DFT results

| formula | symmetry | theory | energy above hull [meV/atom] | cohesive energy [eV/atom] | density [g/cm³] |
|---|---|---|---|---|---|
| orthorhombic K3NaP2O7 | #20 | DFT (r2SCAN) | 0.0 | 4.77 | 2.58 |